DFT results

[PBE+D4] Rb3K3Ag2O2 (space group P4mm): average volume per atom = 33.3 A^3/atom